Compound  Space group  Case  Theory  Remark  Surface energy [J/m²]
wurtzite-kesterite Ag<sub>2</sub>S<sub>4</sub>SiZn  -  (032) facet  r²SCAN  perhaps lowered by a distortion  0.36
cubic perovskite barium cerate  -  (310) facet  r²SCAN  perhaps lowered by a distortion  0.85
orthorhombic BaO<sub>5</sub>Sn<sub>2</sub>  Pbam  (201) facet  r²SCAN  -  0.88
Sr3Al2O6  P21  (001) surface  r²SCAN  -  0.72